crystal; system; theory; remark; C–H bond length [Å]; bond distance R(C–C) [Å]; perpendicular height above the outermost heavy atom of the adsorbate-free substrate [Å]
H-covered Si(100)-p(2×1) with all dimers doubly occupied (one H per dimer Si); "C atom (in C4H10Al; bonded to 3 H and C; one of 2 alike) of the adsorbed product of the step Si-H* + AlEt3 → Si-AlEt2* + C2H6, at a coverage of 0.85/nm²"; r²SCAN+rVV10; the product may have lower forms; 1.09; 1.53; 3.8